Computed values

compound	space group	method	remark	K0 [GPa]
ordered In0.5Al0.5S	C2	PET-OMat-S (machine-learned potential)	doubtful: it relaxed to a cell whose proportions differ from the given one's by over 8%	8
MnFe3	I4/mmm	PET-OMat-S (machine-learned potential)	-	56
LuHOS	P21/m	r2SCAN meta-GGA	-	80
Cs2LiAgBrCl3	Pmm2	DFT (PBEsol)	-	20